First-principles data

HSE06 on r2SCAN geometries gives an O atom (bonded to 1 Ga and 3 Zn; 2.98 Å from the defect) at an O vacancy (charge 0; the missing O was bonded to 2 Ga and 1 Zn; nearest metals In at 2.1 Å, Zn at 2.1 Å, Ga at 2.2 Å, Ga at 2.9 Å and In at 3.2 Å) in a-InGaZnO4 (remark: such values missed their lab check; a learned potential made the glass) a quadrupole coupling C_Q of ¹⁷O of -3.72 MHz.